hexagonal ScZn2S3F [No. 187] / PET-MAD-S 1.6 (machine-learned potential) / bulk modulus B: 110 GPa
tetragonal BaCrSb2 [No. 139], P = 6 GPa / PBE / D(E) averaged from about 0.2 eV below to about 0.2 eV above E_F: 0.689 states/eV per atom / highest spin moment of any atom: 3.039 μ_B